r²SCAN+rVV10 predicts that orthorhombic La2Te5 in Cmcm, No. 63 has a density ρ of 6.77 g cm⁻³, a formation energy with respect to competing phases of 0 meV per atom, an atomization energy per atom of 4.42 eV atom⁻¹ and an electronic density of states at the Fermi level N(E_F) of 0.18 per eV per atom. r²SCAN gives Co3Ge in Pm-3m a density ρ of 8.92 g cm⁻³, a formation energy with respect to competing phases of 114 meV per atom and an electronic density of states at the Fermi level N(E_F) of 0.69 per eV per atom.